Computed values

compound, space group, theory, formation energy [eV/atom]
Be2Cd3S3Te2, R3m, r2SCAN, -0.6